C6H4BrAsO2 (P1), at 2 GPa / r2SCAN+D3(BJ) / direction-averaged hole mass m$_{h}$ (harmonic mean): 1.746 mₑ